Formula  Space group  Case  Method  Electron affinity χ [eV]
ZnHgCdTe₃ (010)  Imm2, no. 44  11.4 Å film  DFT-PBE  4.17